Computed values

CrNbO4 in I4_1md by r2SCAN meta-GGA => net magnetic moment μ 0.50 μ_B/atom
MgAuF3 in Pm-3m by PET-MAD-S 1.6 (machine-learned potential) => G_VRH 38.46 GPa, VRH Young's modulus 102.3 GPa, elastic constant C11 166.1 GPa, elastic constant C12 67.86 GPa, elastic constant C44 32.63 GPa, Voigt-Reuss-Hill Poisson ratio ν_VRH 0.331
TiRuO4 in P2_1/c, under 2.5 GPa pressure by DFT (PBEsol) => lattice parameter along the a axis 4.830 Å, lattice parameter b 4.814 Å, c-axis lattice parameter 4.858 Å, volumetric mass density 6.262 g/cc, mean NN distance 1.960 Å, shortest Ti–X distance (X in the first shell) 1.960 Å
PbHgSSe in R3m, under 1 GPa pressure by DFT (PBEsol) => volume strain ε_V -1.494 %
LiZnAsO4 in I-4 by DFT (PBE) => V/N 13.5 Å³/atom
TaTi2VO8 in Cm by PET-OMat-S+D3(BJ) (machine-learned potential) (remark: without LO-TO splitting) => highest optical phonon frequency at Γ 874 1/cm
LaCu2 in P6/mmm by WC => density of states within about 0.2 eV of the Fermi energy 0.603 states/eV per atom, average electron speed at the Fermi level 5.465 10⁵ m/s
Fe3RhCo2 in Pmma by DFT (PBE) => net magnetic moment μ 2.19 μ_B/atom
low quartz (SiO2) by DFT-LDA => formation energy from the elements -3.04 eV per atom [expt.: formation enthalpy = -910.7 kJ/mol, or -3.146 eV/atom (alpha quartz, single crystal, 298.15 K)]
hexagonal Ni2In in P63/mmc, at 2 GPa by DFT (PBEsol) (remark: doubtful) => density of states within about 0.2 eV of the Fermi energy 0.660 states/eV per atom
NbMo3 in Cmmm by SCAN => calculated bandgap 0.00 eV
Sr2ZrRuO6 in P4/mmm by MACE-MPA-0 (machine-learned potential) (remark: not the ground state) => minimum optical phonon frequency ω_min at the Γ point (imaginary modes negative) -79.10 1/cm
Mg2SnSiAs4 in I-4, -2% isotropic strain within the (110) plane by PET-OMAD-S (machine-learned potential) => V/N 24.9 Å³/atom
Ca2WMoO8 in C2, -1% biaxial strain in the (010) plane by DFT (PBE) => lattice parameter along the a axis 11.33 Å, lattice parameter b 6.661 Å, c-axis lattice parameter 4.921 Å, volumetric mass density 4.756 g/cc, mean NN distance 1.910 Å, shortest O–X distance (X in the first shell) 1.762 Å
PbCdSeTe in R3m by rVV10 => calculated E_g^dir 0.930 eV
LaCuOSe in P4/nmm, (110) biaxial strain, ε_∥ = +2%, ε_⊥ = 0 by SCAN => calculated bandgap 1.73 eV [expt.: unstrained LaCuOSe (ZrCuSiAs type, P4/nmm): band gap = 2.8 eV]